Simulation summary

Within r²SCAN, Ag1 Au5 Ca4 in P4/mmm, tetragonal is found to have a width of the hyperbolic frequency range of 0.00 eV and an average interband contribution to Im(ε) in the 800–2500 nm range of 20.

Within r²SCAN, Ga1 Pd1 Y2 in P2<sub>1</sub>/m, monoclinic is found to have a width of the hyperbolic frequency range of 0.00 eV and an average interband contribution to Im(ε) in the 800–2500 nm range of 40.

Within r²SCAN, Cu2 Fe1 Rh1 in I-4m2, tetragonal is found to have a width of the hyperbolic frequency range of 0.00 eV and an average interband contribution to Im(ε) in the 800–2500 nm range of 30.

Within r²SCAN, La6Mg2CoN in I4/m is found to have a width of the hyperbolic frequency range of 0.00 eV and an average interband contribution to Im(ε) in the 800–2500 nm range of 32.

Within r²SCAN, Ca3PdCu8 in R3m is found to have a width of the hyperbolic frequency range of 0.00 eV and an average interband contribution to Im(ε) in the 800–2500 nm range of 44.

Within r²SCAN, Mg1 Ta1 Zr2 in Pmmm, orthorhombic is found to have a width of the hyperbolic frequency range of 0.00 eV and an average interband contribution to Im(ε) in the 800–2500 nm range of 35.

Ag4 Au1 Mg5 in P4/mmm, tetragonal was studied in r²SCAN, where its width of the hyperbolic frequency range equals 0.00 eV and its average interband contribution to Im(ε) in the 800–2500 nm range equals 17.

Cu1 Fe1 Ni4 in Pmmm, orthorhombic was studied in r²SCAN, where its width of the hyperbolic frequency range equals 0.00 eV and its average interband contribution to Im(ε) in the 800–2500 nm range equals 34.

Within r²SCAN, Mn1 Nb2 Ta1 in P4/mmm, tetragonal is found to have a width of the hyperbolic frequency range of 0.00 eV and an average interband contribution to Im(ε) in the 800–2500 nm range of 53.

Within r²SCAN, Al8 Ca3 Pt3 in C2/m, monoclinic is found to have a width of the hyperbolic frequency range of 0.00 eV and an average interband contribution to Im(ε) in the 800–2500 nm range of 40.

Within r2SCAN+rVV10, Pd1 Pt3 Te8 in C2/m, monoclinic is found to have a width of the hyperbolic frequency range of 0.00 eV and an average interband contribution to Im(ε) in the 800–2500 nm range of 42.

Within r²SCAN, Sr2Mg3Zn4 in Cmce is found to have a width of the hyperbolic frequency range of 0.00 eV and an average interband contribution to Im(ε) in the 800–2500 nm range of 51.

Within r2SCAN+rVV10, La8As3TeSe4 in R-3m is found to have a width of the hyperbolic frequency range of 0.00 eV and an average interband contribution to Im(ε) in the 800–2500 nm range of 4.5.

Within r²SCAN, Ag4 S4 Te1 in I4/m, tetragonal is found to have a width of the hyperbolic frequency range of 0.19 eV and an average interband contribution to Im(ε) in the 800–2500 nm range of 7.7.

Within r²SCAN, Ta5W4Cr in P4/mmm is found to have a width of the hyperbolic frequency range of 0.00 eV and an average interband contribution to Im(ε) in the 800–2500 nm range of 27.

Within r²SCAN, Ga1 Ge1 Rh2 Sr1 in P4/nmm, tetragonal is found to have a width of the hyperbolic frequency range of 0.00 eV and an average interband contribution to Im(ε) in the 800–2500 nm range of 39.

Within r2SCAN+rVV10, Ca1 Ni3 Sr1 in P3m1, trigonal is found to have a width of the hyperbolic frequency range of 0.00 eV and an average interband contribution to Im(ε) in the 800–2500 nm range of 32.

Within r²SCAN, Pd2BiSb in P-6m2 is found to have a width of the hyperbolic frequency range of 0.00 eV and an average interband contribution to Im(ε) in the 800–2500 nm range of 42.

Ba2Pt4AgGa3 in P-4m2 was studied in r²SCAN, where its width of the hyperbolic frequency range equals 0.00 eV and its average interband contribution to Im(ε) in the 800–2500 nm range equals 32.

Al1 Ca1 Mg1 in Pmmn, orthorhombic was studied in r²SCAN, where its width of the hyperbolic frequency range equals 0.54 eV and its average interband contribution to Im(ε) in the 800–2500 nm range equals 32.

Within r²SCAN, ScAuZn in P-62m is found to have a width of the hyperbolic frequency range of 0.00 eV and an average interband contribution to Im(ε) in the 800–2500 nm range of 33.

In1 Mg1 Sc1 in P6<sub>3</sub>/mmc, hexagonal was studied in r²SCAN, where its width of the hyperbolic frequency range equals 0.00 eV and its average interband contribution to Im(ε) in the 800–2500 nm range equals 32.

Cu4 Zn2 Zr3 in P-3m1, trigonal was studied in r²SCAN, where its width of the hyperbolic frequency range equals 0.00 eV and its average interband contribution to Im(ε) in the 800–2500 nm range equals 41.

Within r²SCAN, Au1 In2 Mg6 in P-62m, hexagonal is found to have a width of the hyperbolic frequency range of 0.00 eV and an average interband contribution to Im(ε) in the 800–2500 nm range of 51.

Ba1 Ge1 Ir2 P1 in I4mm, tetragonal was studied in r²SCAN, where its width of the hyperbolic frequency range equals 0.00 eV and its average interband contribution to Im(ε) in the 800–2500 nm range equals 8.6.

Ca2 Ga1 Ni1 Rh1 in Imm2, orthorhombic was studied in r²SCAN, where its width of the hyperbolic frequency range equals 0.00 eV and its average interband contribution to Im(ε) in the 800–2500 nm range equals 22.

LiMgTl in P63/mmc was studied in r²SCAN, where its width of the hyperbolic frequency range equals 0.00 eV and its average interband contribution to Im(ε) in the 800–2500 nm range equals 43.

Within r²SCAN, Ga4 In1 Zn1 in C2/m, monoclinic is found to have a width of the hyperbolic frequency range of 0.00 eV and an average interband contribution to Im(ε) in the 800–2500 nm range of 104.

Au1 Pd3 Sr2 in R-3m, rhombohedral was studied in r²SCAN, where its width of the hyperbolic frequency range equals 0.00 eV and its average interband contribution to Im(ε) in the 800–2500 nm range equals 26.

Within r²SCAN, Mg2 Sc1 Zn1 in Cmcm, orthorhombic is found to have a width of the hyperbolic frequency range of 0.00 eV and an average interband contribution to Im(ε) in the 800–2500 nm range of 34.

Al3 Zn4 in P-1, triclinic was studied in r²SCAN, where its width of the hyperbolic frequency range equals 0.00 eV and its average interband contribution to Im(ε) in the 800–2500 nm range equals 22.

Ba3Ni4Ga2 in C2/m was studied in r²SCAN, where its width of the hyperbolic frequency range equals 0.00 eV and its average interband contribution to Im(ε) in the 800–2500 nm range equals 28.